{"formula": "AlN", "case": "scandium-nitrogen pair (Sc_{Al}–N_{i}), lowest-energy configuration for each charge state", "xc": "HSE06", "remark": "not checked against measurements", "acceptor level (0/1-) above Ev [eV]": 2.57, "pressure coefficient of ε(0/-1) − EV [meV/GPa]": 4, "pressure coefficient of the depth of the (0/-1) charge transition level below the conduction band edge [meV/GPa]": 40}
{"formula": "an extra Ni atom in silicon-rich hydrogenated amorphous silicon nitride (SiN:H) with 13% H", "case": "mean over cells' lowest sites", "xc": "r2SCAN+rVV10 on r2SCAN geometries", "remark": "not checked against measurements; the glass is a bond-switching model; inside a band", "double donor level (2+/1+) above Ev [eV]": -0.14}
{"formula": "zinc-blende AlP", "sg": "F-43m", "case": "Cu on Al's site", "xc": "HSE06", "remark": "less sure for a partly filled d or f shell; this method missed its lab check", "acceptor level (0/1-) above Ev [eV]": 0.75, "acceptor level (0/1-) below Ec [eV]": 1.54, "double acceptor level (1-/2-) above Ev [eV]": 1.37, "double acceptor level (1-/2-) below Ec [eV]": 0.91}
{"formula": "InAl3As4", "sg": "P-43m", "case": "Na on In's site, an ordered alloy", "xc": "r2SCAN with HSE06 band edges + a polaron self-interaction correction", "remark": "not converged with the cell's size; may be too deep; a charge may not be stable", "double acceptor level (1-/2-) above Ev [eV]": 0.95, "double acceptor level (1-/2-) below Ec [eV]": 1.20}